First-principles data

The etch step Cl(g) → Cl (on its neighbour Si), with the surface's Ge-Si parted (the first reaction of Cl• near the Ge-Si dimer bond of (*Si)2(*SiCl)GeCl) on Si0.5Ge0.5(100)-(2×1) surface, each dimer atom capped by one Cl (near the site: one Si atom starts bonded to Cl at 2.04, Ge at 2.38, Ge at 2.39, Ge at 2.46 Å, 1.22 nm² cell) was studied in RPBE//r2SCAN+rVV10 (remark: not checked against measurements; one random arrangement of the alloy; without the halogen atom's spin-orbit coupling), where its adsorption energy before reaction (negative if bound) equals -0.08 eV.

The reaction O-Ta(NMe2)4* + OH → O-Ta(NMe2)3(OH)* + NMe2 (ligand's substitution by a radical; following O-H* + Ta(NMe2)5 → O-Ta(NMe2)4* + HNMe2; the grafted Ta is bonded to one O of the surface) on hydroxylated α-cristobalite SiO2(101) with 4.9 single silanols per nm² (lateral cell area of 1.63 nm²) was studied in r2SCAN+rVV10 (remark: not checked against measurements; an electron probably moves on adsorption; the surface has already gained unpaired spins), where its adsorption energy before reaction (negative if bound) equals -2.87 eV.

The etch step CH3Cl(g) → CH3 (on 3 Ni) + Cl (on 3 Ni) (CH3Cl breaking its C-Cl bond) on uncovered Ni(111) surface (A = 0.83 nm² per surface cell) was studied in RPBE//r2SCAN+rVV10 (remark: not checked against measurements), where its adsorption energy before reaction (negative if bound) equals 0.18 eV and its reaction energy (from the separated reactants to the product) equals -0.82 eV.

Within rev-vdW-DF2//r2SCAN+rVV10, the reaction S-H* + TiCl4 → S-TiCl3* + HCl (first ligand exchange) on germanium (100)-(2×1) surface passivated with one SH and one H per dimer, SH groups in a line on one side of the dimer row (lateral cell area of 1.28 nm²) (remark: not checked against measurements) is found to have an adsorption energy before reaction (negative if bound) of -0.38 eV, a reaction energy (from the separated reactants to the separated products) of 0.27 eV, a reaction energy (from the separated reactants to the separated products, at the best site found) of 0.15 eV, a reaction energy (from the separated reactants to the adsorbed products, before desorption) of 0.29 eV and a desorption energy of the gaseous product of -0.03 eV.

Within HSE06-D3(BJ)//r2SCAN+rVV10, the etch step *InF2 + F2(g) → *InF2-F + F (on 1 As and 1 In) (F2 splitting its F-F bond; once the site has reacted with 2 F2) on (110)-oriented InAs with a clean surface (A = 1.57 nm² per surface cell) (remark: not checked against measurements) is found to have an adsorption energy before reaction (negative if bound) of -0.05 eV and a reaction energy (from the separated reactants to the product) of -5.13 eV.

The reaction OH* + N2H4 → NHNH2* + H2O (surface group's replacement) on hydroxylated α-Al2O3(0001), with 15.3 bridging OH per nm² (lateral cell size 1.37 nm²) was studied in RPBE//r2SCAN+rVV10 (remark: not checked against measurements), where its adsorption energy before reaction (negative if bound) equals -0.19 eV and its reaction energy (from the separated reactants to the separated products, at the best site found) equals 1.03 eV.

The reaction O-ZnEt* + H2O → O-Zn(OH)* + C2H6 (co-reactant's ligand exchange; following O-H* + ZnEt2 → O-ZnEt* + C2H6; the grafted Zn is bonded to one O and one OH of the surface) on hydroxylated monoclinic HfO2(-111) with 2.3 terminal and 2.3 bridging OH/nm² (lateral cell area of 1.31 nm²) was studied in ωB97M-V//r2SCAN+rVV10 (remark: not checked against measurements), where its adsorption energy before reaction (negative if bound) equals -1.33 eV, its reaction energy (from the separated reactants to the separated products) equals -1.13 eV, its reaction energy (from the separated reactants to the adsorbed products, before desorption) equals -1.55 eV and its desorption energy of the gaseous product equals 0.42 eV.

Within r2SCAN+rVV10, the ligand transfer F* + Zn(acac)2 → acac* + ZnF(acac), which hands acac to a top Li atom (originally bonded to 5 F) on LiF surface with (100) orientation (A = 1.18 nm² per surface cell) (remark: not checked against measurements; crowded by its periodic images) is found to have an adsorption energy before reaction (negative if bound) of -1.26 eV.

Within r2SCAN+rVV10, the reaction O-H* + SiH2(NEt2)2 → O-SiH2(NEt2)* + HNEt2 (first ligand exchange) on bixbyite In2O3(111) with a bridging hydroxyl coverage of 3.4 OH/nm² (lateral cell area of 1.78 nm²) (remark: not checked against measurements; a more strongly bound state lies off this path) is found to have an adsorption energy before reaction (negative if bound) of -1.32 eV.

The reaction O-H* + HfCp(NMe2)3 → O-Hf(C5H5)(NMe2)2* + HNMe2 (first ligand exchange) on hydroxylated hexagonal La2O3(0001), with 10.0 OH per nm² (lateral cell size 1.20 nm²) was studied in HSE06-D3(BJ)//r2SCAN+rVV10 (remark: not checked against measurements; includes a rearrangement of the surface), where its adsorption energy before reaction (negative if bound) equals -1.61 eV.

Within r2SCAN+rVV10, the etch step CHF3(g) → CHF2 (on 3 Re) + F (on 1 Re) (CHF3 breaking its C-F bond) on uncovered Re(0001) surface (A = 1.05 nm² per surface cell) (remark: not checked against measurements) is found to have an adsorption energy before reaction (negative if bound) of -0.27 eV, a reaction energy (from the separated reactants to the product) of -0.72 eV and an energy of the same dissociation (from the separated reactants to its lowest product found, which may be bonded otherwise than in the equation) of -0.80 eV.

The etch step (*Si)SiI3 + HI(g) → *SiH + SiI4(g) (HI breaking the last Si-Si back bond; once the site has reacted with 2 HI) on Si(111) with a single hydrogen atom chemisorbed on each first-layer silicon atom (1.15 nm² slab model) was studied in HSE06-D3(BJ)//r2SCAN+rVV10 with a ωB97M-V cluster correction (remark: not checked against measurements), where its adsorption energy before reaction (negative if bound) equals -0.30 eV.